First-principles data

baddeleyite-type hafnium(IV) oxide, Y(Hf)–Zr(Hf) complex, charge 0, spin 1/2, about C1 symmetry, nucleus: O with 3 Hf at 2.05 to 2.17 Å, 2.62 Å from the atom with the most spin
functional: HSE06
Np↑ − Np↓ in the atom's PAW sphere: 0.078 electrons